Relaxed structures from a DFT study of interstitial Si in MgZn3Se4 (P-43m)

They can include metastable forms and reference structures, such as a clean host or a free molecule. Learned potentials proposed many of the starting structures, and made any amorphous part.

A periodic cell (Mg6Se24SiZn18, charge +2), relaxed in r2SCAN with forces of up to 0.12 eV/Å left:
49
Lattice="-5.7376 -5.7376 5.7376 -5.7376 5.7376 5.7376 -5.7376 0 -11.4751" pbc="T T T"
Se -7.211 1.419 -7.217
Zn -8.745 -2.804 -6.093
Zn -8.652 2.802 -5.787
Mg -5.77 -0.038 -5.737
Se -10.017 1.415 -4.295
Se -4.275 1.407 -4.299
Se -12.909 4.282 -4.284
Se -9.964 -4.253 -4.232
Se -7.288 -1.559 -4.223
Zn -11.513 2.798 -2.951
Zn -2.792 0.028 -2.901
Zn -5.707 2.801 -2.878
Zn -11.549 -2.829 -2.814
Zn -8.714 0.004 -2.795
Se -7.279 -4.244 -1.553
Se -13.012 1.428 -1.577
Se -7.214 1.43 -1.502
Se -10.102 -1.445 -1.426
Se -4.153 -1.368 -1.39
Se -10.124 4.102 -1.378
Zn -8.717 -2.827 0.015
Mg -11.565 0.038 0.038
Mg -5.759 0.016 0.015
Zn -8.53 2.826 0.013
Se -7.227 -1.506 1.406
Se -4.272 1.491 1.428
Se -7.187 4.288 1.419
Se -12.979 -1.576 1.467
Se -9.948 1.442 1.48
Si -13.179 1.68 1.701
Zn -5.756 -2.912 2.769
Zn -2.863 0.033 2.779
Zn -5.739 2.864 2.83
Zn -14.488 -0.369 2.946
Zn -8.557 -0.065 2.878
Zn -11.128 2.962 2.959
Se -4.37 -1.383 4.122
Se -9.995 -1.512 4.214
Se -7.204 1.47 4.221
Se -4.264 4.231 4.236
Se -7.157 -4.258 4.25
Zn -8.602 -2.893 5.696
Mg -11.437 -0.041 5.659
Mg -5.788 0.004 5.716
Zn -8.535 2.841 5.738
Mg -5.714 5.698 5.674
Se -10.01 1.457 7.124
Se -7.206 -1.508 7.17
Zn -8.674 -0.077 8.507

A periodic cell (Mg6Se24SiZn18, charge +4), relaxed in r2SCAN:
49
Lattice="-5.7376 -5.7376 5.7376 -5.7376 5.7376 5.7376 -5.7376 0 -11.4751" pbc="T T T"
Se -6.947 -1.224 -10.12
Zn -8.532 0.114 -8.547
Se -9.917 -1.392 -7.21
Se -7.226 1.6 -7.173
Zn -8.486 -2.768 -5.796
Mg -11.394 0.029 -5.672
Mg -5.796 0.058 -5.746
Zn -8.536 2.904 -5.559
Si -11.268 -5.531 -5.545
Se -9.951 -4.222 -4.254
Se -12.917 -1.401 -4.206
Se -7.176 -1.449 -4.234
Se -9.943 1.488 -4.229
Zn -3.247 -0.122 -3.247
Zn -11.486 -2.755 -2.772
Zn -8.545 0.024 -2.829
Zn -14.226 0.112 -2.826
Zn -11.287 2.899 -2.826
Se -9.936 -1.444 -1.46
Se -12.859 1.573 -1.492
Se -7.167 -4.256 -1.437
Se -4.263 -1.461 -1.443
Se -7.164 1.496 -1.43
Se -9.969 4.34 -1.397
Se -15.817 -1.242 -1.247
Zn -8.542 -2.83 -0.016
Mg -11.421 0.036 -0.024
Zn -8.637 2.809 -0.018
Mg -5.777 0.022 0.076
Se -10.071 -4.136 1.417
Se -7.17 -1.506 1.545
Se -12.871 -1.395 1.505
Se -9.965 1.466 1.495
Se -4.183 1.469 1.459
Se -7.197 4.258 1.546
Zn -8.608 -0.023 2.842
Zn -11.509 2.792 2.802
Zn -5.64 2.752 2.765
Zn -5.637 -2.771 2.925
Zn -11.474 -2.809 2.951
Zn -14.244 -0.05 2.96
Se -9.912 -1.48 4.315
Se -7.158 1.523 4.295
Mg -7.287 4.351 4.326
Se -6.962 -4.363 4.51
Zn -8.943 2.502 5.616
Mg -11.465 -0.039 5.723
Zn -8.545 -2.79 5.837
Se -10.071 1.403 7.318

A periodic cell (Mg6Se24SiZn18), relaxed in r2SCAN with forces of up to 0.11 eV/Å left:
49
Lattice="-5.7376 -5.7376 5.7376 -5.7376 5.7376 5.7376 -5.7376 0 -11.4751" pbc="T T T"
Se -7.139 1.42 -7.353
Zn -8.548 -2.633 -5.883
Zn -8.631 2.663 -5.883
Mg -5.668 0.062 -5.79
Mg -11.338 -5.631 -5.671
Se -10.069 -3.797 -4.327
Se -7.196 -1.299 -4.283
Se -10.044 1.413 -4.303
Se -12.847 4.28 -4.328
Zn -5.595 -2.605 -2.915
Zn -2.67 0.041 -2.869
Zn -11.595 2.702 -2.927
Zn -11.564 -2.6 -2.753
Zn -8.671 0.016 -2.807
Zn -5.595 2.631 -2.847
Zn -8.703 4.746 -2.779
Se -4.119 -1.321 -1.459
Se -13.101 1.455 -1.513
Se -7.157 -3.803 -1.42
Se -15.731 -1.461 -1.446
Se -7.177 1.405 -1.426
Se -10.182 -1.209 -1.31
Se -10.219 3.865 -1.245
Mg -5.694 -0.011 0.035
Zn -8.746 -2.609 0.064
Zn -8.529 2.714 0.133
Mg -11.837 0.2 0.344
Se -12.796 -2.004 1.33
Se -9.832 -4.333 1.42
Se -4.24 1.527 1.426
Se -7.131 4.294 1.402
Se -7.205 -1.392 1.525
Se -9.994 1.479 1.608
Si -13.726 1.023 2.239
Zn -2.805 0.027 2.704
Zn -5.709 -2.826 2.832
Zn -5.7 2.904 2.848
Zn -8.597 0.016 2.949
Se -4.25 -1.334 4.121
Se -10.049 -1.475 4.242
Se -7.101 -4.204 4.303
Se -7.171 1.514 4.252
Mg -11.542 0.105 5.594
Zn -8.601 -2.822 5.702
Mg -5.751 -0.014 5.683
Zn -8.553 2.906 5.7
Se -10.049 1.526 7.104
Se -7.278 -1.377 7.172
Zn -8.731 0.032 8.537

A periodic cell (Mg6Se24SiZn18, charge -2), relaxed in r2SCAN with forces of up to 0.11 eV/Å left:
49
Lattice="-5.7376 -5.7376 5.7376 -5.7376 5.7376 5.7376 -5.7376 0 -11.4751" pbc="T T T"
Se -7.319 1.437 -7.315
Se -9.96 -1.505 -7.205
Zn -8.766 2.727 -5.855
Mg -5.849 0.029 -5.817
Se -7.281 -1.36 -4.284
Se -10.163 1.429 -4.291
Se -10.329 -4.279 -4.229
Zn -5.533 -2.544 -3.04
Zn -2.698 0.154 -3.044
Zn -8.699 0.04 -2.871
Zn -11.621 -2.765 -2.848
Zn -11.692 2.712 -2.831
Se -4.017 -1.25 -1.576
Se -7.171 1.461 -1.561
Se -10.179 -1.311 -1.444
Se -10.253 4.051 -1.38
Se -13.104 1.411 -1.349
Se -6.799 -3.334 -1.072
Mg -5.744 -0.068 -0.114
Mg -0.088 -0.027 -0.074
Zn -8.462 2.917 -0.092
Zn -8.76 -2.578 0.051
Mg -11.59 0.097 0.253
Zn -13.677 1.964 1.171
Se -9.985 -4.272 1.31
Se -13.032 -1.751 1.283
Se -7.091 4.418 1.263
Se -4.3 1.465 1.353
Se -9.825 1.625 1.408
Se -1.504 -1.484 1.459
Se -7.235 -1.292 1.545
Zn -11.461 -2.888 2.733
Zn -5.768 2.904 2.706
Zn -5.639 -2.736 2.79
Zn -3.008 -0.057 2.814
Zn -8.636 0.113 2.92
Si -12.65 0.61 2.939
Zn -14.788 -0.144 3.015
Se -7.115 -4.184 4.161
Se -9.952 -1.535 4.191
Se -7.181 1.561 4.237
Se -4.355 4.246 4.194
Mg -11.495 0.151 5.347
Mg -5.757 -0.066 5.605
Zn -8.579 -2.893 5.663
Zn -8.61 2.911 5.702
Se -10.015 1.465 7.109
Se -7.295 -1.41 7.153
Zn -8.676 0.037 8.604

A periodic cell (Mg6Se24SiZn18, charge -1, atomic moments summing to 0.4 μB), relaxed in r2SCAN with forces of up to 0.10 eV/Å left:
49
Lattice="-5.7376 -5.7376 5.7376 -5.7376 5.7376 5.7376 -5.7376 0 -11.4751" pbc="T T T"
Se -7.24 1.478 -7.16
Zn -8.752 -2.526 -5.929
Mg -5.757 0.02 -5.7
Zn -8.618 2.887 -5.673
Si -10.373 -3.475 -4.577
Se -7.232 -1.407 -4.231
Se -10.018 1.466 -4.245
Zn -5.797 -2.857 -2.861
Zn -11.476 2.877 -2.89
Zn -2.797 -0.051 -2.845
Zn -8.671 -0.025 -2.8
Zn -11.555 -2.79 -2.74
Zn -5.557 2.626 -2.721
Se -4.267 -1.484 -1.475
Se -13.017 1.634 -1.494
Se -7.237 -4.265 -1.408
Se -7.22 1.395 -1.383
Se -10.131 -1.338 -1.317
Se -10.05 4.145 -1.307
Zn -8.696 -2.824 -0.001
Mg -5.723 -0.058 0.029
Mg -17.147 -0.005 -0.039
Mg -11.793 0.062 0.128
Zn -8.639 2.75 0.11
Se -14.913 0.34 1.171
Se -4.241 1.531 1.325
Se -9.909 -4.367 1.478
Se -7.275 -1.452 1.461
Se -10.113 1.422 1.53
Se -7.197 4.215 1.464
Se -12.708 -1.806 1.611
Zn -2.792 0.157 2.7
Zn -5.763 -2.798 2.848
Zn -5.702 2.812 2.813
Zn -8.649 0.006 2.884
Zn -14.082 -0.428 3.212
Se -4.329 -1.17 3.983
Se -7.22 1.482 4.244
Se -4.272 4.194 4.183
Se -7.182 -4.245 4.25
Se -9.998 -1.465 4.299
Zn -8.514 -2.769 5.741
Mg -5.74 0.019 5.731
Zn -8.589 2.879 5.73
Mg -11.479 0.008 5.771
Se -10.049 1.537 7.196
Se -7.172 4.303 7.158
Se -7.281 -1.306 7.251
Zn -8.676 0.107 8.644

A periodic cell (Mg6Se24SiZn18, charge +1, atomic moments summing to 0.5 μB), relaxed in r2SCAN:
49
Lattice="-5.7376 -5.7376 5.7376 -5.7376 5.7376 5.7376 -5.7376 0 -11.4751" pbc="T T T"
Se -7.179 1.425 -7.335
Zn -8.59 -2.664 -5.869
Zn -8.689 2.68 -5.903
Mg -5.694 0.099 -5.769
Mg -11.4 -5.678 -5.691
Se -10.086 -3.912 -4.257
Se -7.189 -1.344 -4.288
Se -10.045 1.441 -4.289
Se -12.886 4.274 -4.299
Zn -5.598 -2.639 -2.881
Zn -11.571 2.759 -2.902
Zn -8.536 4.66 -2.946
Zn -8.635 0.039 -2.845
Zn -2.693 0.023 -2.84
Zn -5.578 2.654 -2.794
Zn -11.592 -2.614 -2.742
Se -15.742 -1.446 -1.452
Se -13.065 1.476 -1.488
Se -7.215 -3.911 -1.404
Se -10.114 -1.257 -1.366
Se -4.165 -1.34 -1.44
Se -7.197 1.44 -1.426
Se -10.117 4.061 -1.36
Mg -5.718 0.013 0.043
Zn -8.751 -2.639 0.099
Zn -8.564 2.784 0.102
Mg -11.698 0.143 0.208
Se -12.734 -1.988 1.261
Se -4.251 1.526 1.44
Se -7.154 4.289 1.427
Se -9.857 -4.335 1.461
Se -7.214 -1.399 1.519
Se -10.01 1.494 1.57
Si -13.657 1.16 2.176
Zn -2.852 0.01 2.736
Zn -5.722 -2.831 2.842
Zn -8.601 0.025 2.936
Zn -5.71 2.9 2.851
Se -4.282 -1.355 4.171
Se -7.121 -4.205 4.31
Se -10.037 -1.462 4.255
Se -7.193 1.523 4.251
Zn -8.601 -2.826 5.721
Mg -5.772 0.016 5.699
Mg -11.511 0.062 5.656
Zn -8.571 2.9 5.716
Se -10.045 1.524 7.136
Se -7.268 -1.382 7.185
Zn -8.707 0.035 8.552

A periodic cell (Mg6Se24SiZn18, charge +3, atomic moments summing to 0.6 μB), relaxed in r2SCAN:
49
Lattice="-5.7376 -5.7376 5.7376 -5.7376 5.7376 5.7376 -5.7376 0 -11.4751" pbc="T T T"
Zn -8.551 0.043 -8.563
Se -9.949 -1.423 -7.191
Se -7.23 1.55 -7.187
Zn -8.506 -2.765 -5.742
Mg -11.418 0.035 -5.694
Mg -5.767 0.05 -5.735
Zn -8.594 2.889 -5.637
Si -11.212 -5.544 -5.521
Se -12.809 4.376 -4.371
Se -12.935 -1.419 -4.243
Se -7.155 -1.429 -4.214
Se -9.967 1.484 -4.228
Se -9.938 -4.09 -4.129
Zn -3.09 0.078 -3.079
Zn -14.281 0.044 -2.827
Zn -8.556 0.037 -2.83
Zn -11.363 2.875 -2.83
Zn -11.516 -2.713 -2.736
Se -12.919 1.54 -1.469
Se -7.16 -4.233 -1.433
Se -4.188 -1.464 -1.448
Se -9.955 -1.398 -1.421
Se -7.172 1.515 -1.432
Se -9.994 4.323 -1.424
Zn -8.547 -2.809 -0.004
Mg -5.77 -0.027 0.003
Mg -11.455 0.056 0.018
Zn -8.63 2.853 -0.002
Se -10.067 -4.125 1.424
Se -4.157 1.376 1.378
Se -7.159 -1.491 1.548
Se -12.946 -1.398 1.484
Se -9.966 1.482 1.499
Se -7.186 4.282 1.532
Zn -5.572 2.691 2.697
Zn -11.454 2.843 2.849
Zn -11.503 -2.781 2.921
Zn -5.658 -2.825 2.926
Zn -8.602 -0.005 2.861
Zn -14.284 -0.002 2.955
Mg -7.169 4.292 4.25
Se -9.93 -1.476 4.303
Se -7.168 1.535 4.288
Se -4.357 4.308 4.304
Se -7.041 -4.394 4.418
Mg -11.445 -0.009 5.721
Zn -8.548 -2.833 5.784
Zn -8.721 2.721 5.877
Se -10.044 1.416 7.3

A periodic cell (Mg6Se24SiZn18, charge +4), relaxed in r2SCAN with forces of up to 0.17 eV/Å left:
49
Lattice="-5.7376 -5.7376 5.7376 -5.7376 5.7376 5.7376 -5.7376 0 -11.4751" pbc="T T T"
Zn -8.568 0.153 -8.426
Se -9.905 -1.454 -7.227
Se -7.152 1.551 -7.146
Zn -8.5 -2.864 -5.813
Mg -11.407 -0.015 -5.727
Mg -5.722 0.003 -5.697
Zn -8.498 2.883 -5.589
Se -10 -4.367 -4.367
Se -12.69 4.443 -4.419
Se -7.2 -1.501 -4.288
Se -9.941 1.451 -4.287
Se -12.876 -1.429 -4.193
Zn -2.9 -0.163 -3.113
Zn -8.565 -0.042 -2.879
Zn -14.232 0.107 -2.865
Zn -11.444 -2.869 -2.84
Zn -5.689 2.832 -2.846
Zn -11.2 2.745 -2.724
Se -7.189 -4.291 -1.494
Se -9.935 -1.523 -1.506
Se -4.271 -1.457 -1.46
Se -12.84 1.492 -1.477
Se -7.22 1.485 -1.514
Se -9.96 4.316 -1.432
Se -15.729 -1.34 -1.348
Zn -8.587 -2.926 -0.031
Si -17.018 0.046 -0.004
Mg -11.365 -0.028 -0.026
Mg -5.98 -0.011 0.025
Mg -2.895 0.066 -0.045
Zn -8.582 2.852 -0.023
Se -7.101 4.256 1.392
Se -9.956 -4.277 1.492
Se -7.219 -1.576 1.521
Se -12.823 -1.452 1.487
Se -9.928 1.461 1.466
Se -4.275 1.484 1.489
Zn -5.481 -2.723 2.697
Zn -11.565 2.713 2.716
Zn -14.237 -0.109 2.897
Zn -8.583 -0.027 2.85
Zn -5.824 3 2.968
Se -7.104 1.412 4.217
Se -9.936 -1.499 4.257
Se -6.922 -4.362 4.395
Zn -8.547 2.728 5.576
Mg -11.392 0.031 5.671
Zn -8.624 -2.636 5.884
Se -9.884 1.483 7.159

A periodic cell (Mg6Se24SiZn18, charge -1, atomic moments summing to 0.4 μB), relaxed in r2SCAN with forces of up to 0.12 eV/Å left:
49
Lattice="-5.7376 -5.7376 5.7376 -5.7376 5.7376 5.7376 -5.7376 0 -11.4751" pbc="T T T"
Se -7.207 1.56 -7.282
Se -9.968 4.247 -7.196
Zn -8.892 -3.206 -6.139
Mg -11.077 -0.112 -5.678
Mg -5.877 0.039 -5.692
Zn -8.581 2.859 -5.692
Se -8.14 -1.153 -5.303
Se -10.031 -4.347 -4.28
Se -12.904 4.254 -4.211
Se -9.942 1.559 -4.092
Si -6.874 -1.141 -3.415
Zn -11.459 -2.829 -2.933
Zn -2.947 -0.012 -2.768
Zn -11.462 2.91 -2.779
Zn -8.506 0.222 -2.482
Se -12.906 1.327 -1.544
Se -10.079 -1.456 -1.435
Se -4.15 -1.557 -1.312
Se -10.062 4.315 -1.334
Se -7.148 1.776 -1.164
Zn -8.693 -2.914 -0.051
Mg -5.715 -0.006 -0.028
Mg -11.48 -0.015 0.086
Zn -8.658 3.042 0.223
Se -7.278 -1.486 1.341
Se -4.229 1.48 1.446
Se -10.041 -4.275 1.508
Se -12.951 -1.469 1.535
Se -9.935 1.409 1.544
Se -7.179 4.333 1.638
Zn -5.894 -3.025 2.596
Zn -11.46 -2.854 2.92
Zn -14.383 -0.048 2.929
Zn -8.458 -0.015 2.922
Zn -2.881 -0.021 2.869
Zn -11.383 2.757 2.926
Zn -5.692 2.822 2.899
Se -4.487 -1.606 3.901
Se -7.207 -4.289 4.255
Se -9.934 -1.455 4.255
Se -12.974 1.369 4.334
Se -7.017 1.373 4.362
Zn -8.563 -2.868 5.716
Mg -11.486 -0.099 5.734
Mg -5.758 5.685 5.722
Zn -8.459 2.776 5.796
Se -7.114 -1.459 7.096
Se -9.965 1.353 7.141
Zn -8.564 -0.121 8.533

A periodic cell (Mg6Se24SiZn18, charge -2), relaxed in r2SCAN with forces of up to 0.12 eV/Å left:
49
Lattice="-5.7376 -5.7376 5.7376 -5.7376 5.7376 5.7376 -5.7376 0 -11.4751" pbc="T T T"
Se -7.269 -1.136 -9.862
Se -7.441 1.717 -7.164
Zn -9.057 3.206 -5.798
Zn -8.686 -2.797 -5.661
Mg -6.145 0.177 -5.584
Se -9.438 0.378 -4.552
Si -10.774 2.264 -4.509
Se -10.091 -4.207 -4.228
Se -4.422 1.49 -4.204
Se -7.058 -1.699 -4.129
Zn -11.614 -2.84 -2.877
Zn -2.985 -0.002 -2.856
Zn -5.887 2.919 -2.87
Zn -8.49 -0.367 -2.551
Zn -11.501 3.163 -2.55
Se -7.2 -4.265 -1.439
Se -4.147 -1.492 -1.4
Se -13.046 1.549 -1.401
Se -7.313 1.493 -1.428
Se -10.151 -1.58 -1.305
Se -10.104 4.564 -1.185
Mg -5.714 -0.018 -0.114
Zn -8.677 -2.986 0.05
Mg -11.635 0.019 0.029
Zn -8.699 2.948 0.025
Se -7.196 -1.533 1.337
Se -4.338 1.565 1.34
Se -10.03 1.413 1.401
Se -7.256 4.385 1.388
Se -13.12 -1.409 1.509
Zn -5.647 -2.92 2.682
Zn -8.61 -0.084 2.688
Zn -5.78 2.97 2.724
Zn -14.441 0.064 2.949
Zn -3.043 0.188 2.918
Zn -11.259 2.813 3.005
Se -7.202 1.411 3.946
Se -7.215 -4.205 4.141
Se -4.329 -1.531 4.145
Se -10.043 -1.445 4.179
Zn -8.603 -2.834 5.632
Mg -5.816 -0.004 5.566
Mg -5.806 -5.659 5.711
Mg -11.393 0.052 5.721
Zn -7.404 2.341 6.29
Se -9.814 1.625 6.939
Se -7.255 -1.421 7.124
Zn -8.595 0.186 8.446
Se -10.144 -1.152 9.709

A periodic cell (Mg6Se24SiZn18, charge -2), relaxed in r2SCAN with forces of up to 0.11 eV/Å left:
49
Lattice="-5.7376 -5.7376 5.7376 -5.7376 5.7376 5.7376 -5.7376 0 -11.4751" pbc="T T T"
Zn -7.521 0.571 -9.167
Se -10.032 4.267 -7.172
Se -7.341 1.587 -6.863
Zn -8.343 -2.456 -6.179
Mg -11.233 -0.471 -5.786
Mg -5.765 0.004 -5.711
Se -10.43 -3.323 -5.585
Zn -8.805 2.901 -5.526
Se -7.185 -1.485 -4.212
Se -12.99 -1.41 -4.164
Se -10.06 1.284 -4.223
Si -10.786 -4.519 -3.638
Zn -2.949 -0.083 -2.877
Zn -11.466 2.753 -2.904
Zn -8.573 -0.009 -2.804
Zn -5.758 2.863 -2.843
Zn -11.569 -2.7 -2.463
Se -7.314 -4.333 -1.452
Se -12.899 1.416 -1.46
Se -4.259 -1.594 -1.427
Se -7.132 1.418 -1.391
Se -9.956 -1.326 -1.251
Se -10.082 4.102 -1.341
Mg -0.123 -0.003 -0.085
Zn -8.577 -2.877 0.06
Mg -5.594 -0.036 0.091
Zn -8.614 2.762 0.072
Mg -11.567 0.007 0.162
Se -4.069 1.505 1.425
Se -10.034 -4.282 1.482
Se -7.138 -1.504 1.49
Se -7.204 4.15 1.538
Se -13.063 -1.452 1.617
Se -10.017 1.422 1.576
Zn -8.537 -0.054 2.87
Zn -14.677 -0.01 2.86
Zn -5.63 2.729 2.922
Zn -11.529 2.797 2.943
Zn -5.547 -2.801 3.012
Se -3.953 -1.071 3.752
Se -7.344 -4.273 4.134
Se -10.038 -1.427 4.255
Se -7.065 1.25 4.303
Zn -8.569 -2.778 5.695
Zn -8.581 2.595 5.698
Mg -11.579 -0.057 5.759
Se -7.155 3.985 7.024
Se -10.097 1.395 7.213
Zn -8.659 0.024 8.634

A periodic cell (Mg6Se24SiZn18, charge +1, atomic moments summing to 0.5 μB), relaxed in r2SCAN with forces of up to 0.17 eV/Å left:
49
Lattice="-5.7376 -5.7376 5.7376 -5.7376 5.7376 5.7376 -5.7376 0 -11.4751" pbc="T T T"
Se -6.946 1.197 -7.772
Se -9.921 -1.444 -7.224
Zn -8.43 2.751 -6.874
Zn -8.529 -2.85 -5.758
Mg -11.347 0.081 -5.783
Mg -5.945 0.242 -5.565
Si -7.873 2.233 -4.586
Se -9.876 -4.298 -4.337
Se -12.819 -1.387 -4.329
Se -7.242 -1.469 -4.197
Se -10.038 1.49 -3.977
Zn -11.288 -2.804 -3.065
Zn -2.828 -0.009 -2.828
Zn -8.605 -0.15 -2.654
Zn -11.539 2.998 -2.689
Zn -5.566 2.826 -2.635
Se -4.254 -1.472 -1.486
Se -7.194 -4.219 -1.393
Se -12.927 1.428 -1.442
Se -7.233 1.471 -1.378
Se -10.071 -1.561 -1.336
Se -10.145 4.38 -1.258
Mg -17.133 -0.037 0.009
Mg -5.721 -0.027 -0.005
Zn -8.684 2.884 0.031
Zn -8.556 -2.878 0.112
Mg -11.532 -0.048 0.09
Se -4.231 1.476 1.385
Se -7.243 4.282 1.429
Se -7.161 -1.454 1.509
Se -10.027 1.431 1.5
Se -9.962 -4.244 1.571
Se -12.932 -1.371 1.878
Zn -2.901 -0.177 2.592
Zn -5.779 2.85 2.718
Zn -5.691 -2.849 2.891
Zn -8.572 0.003 2.871
Zn -11.47 2.859 2.88
Zn -14.496 0.106 3.126
Se -7.127 1.467 4.211
Se -7.116 -4.293 4.285
Se -9.898 -1.421 4.375
Zn -8.588 2.815 5.624
Zn -8.477 -2.87 5.742
Mg -11.466 0.012 5.764
Se -7.138 4.134 7.078
Se -9.99 1.529 7.162
Zn -8.53 0.104 8.462
Se -10.029 -1.387 9.768

A periodic cell (Mg6Se24SiZn18), relaxed in r2SCAN with forces of up to 0.11 eV/Å left:
49
Lattice="-5.7376 -5.7376 5.7376 -5.7376 5.7376 5.7376 -5.7376 0 -11.4751" pbc="T T T"
Se -7.176 -1.464 -9.93
Zn -8.587 -0.009 -8.571
Se -7.104 1.464 -7.275
Se -9.876 -1.431 -7.044
Zn -8.562 2.837 -5.874
Mg -5.551 0.112 -5.767
Zn -8.44 -2.853 -5.703
Mg -11.478 0.012 -5.703
Mg -11.476 5.676 -5.735
Se -9.964 -4.288 -4.392
Se -7.041 -1.377 -4.325
Se -9.982 1.565 -4.349
Se -4.242 1.45 -3.954
Zn -11.537 -2.92 -3.106
Zn -8.515 0.123 -3.056
Zn -14.29 -0.02 -2.822
Zn -11.432 2.866 -2.828
Zn -5.765 2.939 -2.692
Zn -2.932 -0.154 -2.613
Se -10.173 -1.275 -1.907
Se -9.916 4.281 -1.498
Se -12.86 1.441 -1.437
Se -7.207 1.404 -1.416
Se -4.396 -1.592 -1.286
Zn -8.592 -2.703 -0.98
Mg -11.38 -0.053 -0.007
Zn -8.545 2.88 0.008
Mg -5.871 -0.101 0.173
Si -7.842 -3.37 1.038
Se -12.845 -1.625 1.345
Se -9.9 1.421 1.436
Se -4.317 1.412 1.522
Se -7.277 4.25 1.589
Se -7.119 -1.345 2.074
Zn -14.346 -0.179 2.589
Zn -11.369 2.858 2.745
Zn -5.763 2.835 2.896
Zn -5.601 -2.952 3.192
Zn -8.784 0.095 3.183
Se -12.858 1.269 3.772
Se -4.261 4.254 4.241
Se -7.28 -4.299 4.429
Se -7.236 1.544 4.404
Se -10.24 -1.326 4.52
Zn -8.771 -2.846 5.761
Zn -8.621 2.865 5.915
Mg -11.827 0.353 5.983
Se -7.292 -1.467 7.128
Se -9.976 1.476 7.375

A periodic cell (Mg6Se24SiZn18, charge -2), relaxed in r2SCAN with forces of up to 0.15 eV/Å left:
49
Lattice="-5.7376 -5.7376 5.7376 -5.7376 5.7376 5.7376 -5.7376 0 -11.4751" pbc="T T T"
Zn -8.526 0.003 -8.66
Se -7.185 1.451 -7.18
Se -10.099 4.232 -7.018
Zn -8.687 -2.976 -5.812
Mg -5.799 -0.104 -5.711
Zn -8.659 2.776 -5.694
Se -10.149 -4.392 -4.373
Se -7.287 -1.571 -4.251
Se -10.05 1.343 -4.287
Se -12.906 4.112 -4.244
Zn -2.506 0.478 -3.146
Zn -11.476 -2.937 -2.926
Zn -8.617 -0.043 -2.873
Zn -11.503 2.745 -2.853
Zn -5.775 2.831 -2.868
Zn -14.311 -0.274 -2.715
Zn -5.838 -2.784 -2.579
Se -10.092 -1.462 -1.528
Se -7.251 1.458 -1.473
Se -10.071 4.168 -1.45
Se -7.381 -4.413 -1.445
Se -12.94 1.339 -1.429
Se -3.352 -0.194 -1.074
Si -4.569 -2.129 -0.71
Mg -0.461 0.037 -0.219
Zn -8.688 -2.833 -0.082
Mg -11.457 -0.031 0.087
Mg -5.74 0.093 0.072
Zn -8.657 2.821 0.054
Se -10.09 -4.234 1.361
Se -7.499 -1.283 1.366
Se -13 -1.515 1.475
Se -7.245 4.234 1.496
Se -10.136 1.552 1.558
Se -4.258 1.594 1.586
Zn -5.196 -2.323 1.769
Zn -14.496 -0.078 2.824
Zn -8.774 0.029 2.901
Zn -5.743 2.897 2.965
Se -6.829 -3.764 3.967
Se -4.173 -1.523 4.067
Se -7.094 1.272 4.222
Se -10.082 -1.523 4.272
Zn -8.553 -3.015 5.556
Mg -5.667 -0.22 5.654
Mg -11.508 -0.067 5.752
Zn -8.502 2.406 5.819
Se -7.206 -1.571 7.178
Se -9.936 1.086 7.354

A periodic cell (Mg6Se24SiZn18), relaxed in r2SCAN with forces of up to 0.10 eV/Å left:
49
Lattice="-5.7376 -5.7376 5.7376 -5.7376 5.7376 5.7376 -5.7376 0 -11.4751" pbc="T T T"
Se -7.193 -1.475 -9.962
Se -7.281 1.412 -7.183
Zn -8.89 -3.016 -5.884
Mg -11.446 -0.076 -5.735
Zn -8.675 2.824 -5.742
Mg -5.93 -0.119 -5.645
Se -7.802 -1.374 -4.375
Se -4.332 1.371 -4.316
Se -10.186 -4.343 -4.247
Se -10.138 1.506 -4.244
Zn -2.711 0.077 -3
Zn -5.752 2.829 -2.963
Zn -11.561 -2.877 -2.811
Zn -11.601 2.82 -2.805
Zn -8.903 0.07 -2.702
Se -7.164 1.392 -1.579
Se -7.553 -4.335 -1.541
Se -13.113 1.403 -1.543
Se -10.304 -1.366 -1.321
Se -3.859 -1.308 -1.328
Se -10.157 4.11 -1.312
Zn -8.831 -2.831 -0.054
Mg -5.725 -0.071 -0.091
Zn -8.445 2.821 -0.077
Mg -11.728 0.304 0.319
Se -7.142 -1.658 1.29
Se -7.109 4.307 1.341
Se -9.517 1.22 1.364
Se -4.288 1.445 1.379
Se -13.076 -1.529 1.514
Si -12.519 2.326 2.07
Zn -5.679 -2.963 2.7
Zn -2.914 -0.004 2.82
Zn -5.72 2.844 2.791
Zn -10.501 2.988 2.828
Zn -14.629 -0.201 2.892
Zn -8.336 -0.226 2.859
Se -4.375 -1.489 4.105
Se -7.139 -4.227 4.187
Se -9.987 -1.51 4.153
Se -7.106 1.404 4.231
Se -4.305 4.231 4.229
Mg -11.49 0.05 5.497
Zn -8.619 -2.904 5.654
Mg -5.814 5.682 5.676
Zn -8.423 2.768 5.78
Se -9.982 1.383 7.046
Se -7.232 -1.538 7.153
Zn -8.658 -0.097 8.506
